With r²SCAN+SOC, we obtain for a (112̄0) slab of trigonal NbTi₂SiC₄ (P3m1) (8.1 Å thick film) a density of states within about 0.2 eV of the Fermi energy of 0.317 states/eV per atom.
With HSE06, we obtain for monoclinic Mg₂Cd₄S₂Te₃Se (C2) a theoretical E_gap of 0.34 eV.